Computed values

compound, space group, functional, remark, bulk modulus [GPa]
Pd4Pt4Fe, No. 139, EAM (force field), -, 266
ordered CaAlSi0.5Ge0.5O4F, No. 5, SevenNet-l3i5 (machine-learned potential), -, 114
HfZrBiSb, P-3m1, PBEsol, -, 98
AgTiHfMg, No. 35, PBEsol, -, 88
Al2W3Ti3C4, No. 156, HSE06, -, 223
AgZn2F5, No. 63, PBEsol, -, 74
BaSeP2O8, No. 12, PBEsol, -, 63
ordered SrNi2Mg2.5Zn0.5, No. 65, PET-OMat-S (machine-learned potential), -, 51
ordered In0.25Al0.75P0.5Sb0.5, No. 160, PET-MAD-S 1.6 (machine-learned potential), -, 60
ordered InTe0.5Se0.5, No. 10, r2SCAN+D3(BJ), -, 23
Ni6BSn2, No. 225, MACE-MPA-0 (machine-learned potential), -, 157
Cu4Co3, No. 166, MACE-MPA-0 (machine-learned potential), -, 162
WZrGe, No. 62, SevenNet-0 (machine-learned potential), doubtful: it relaxed to a cell whose proportions differ from the given one's by over 8%, 165
MnNbAs, No. 189, r2SCAN, not the ground state; doubtful, 136
GaZn2Ag8, No. 12, PBEsol, -, 114
PtSr2Ba3, No. 71, PBEsol, -, 14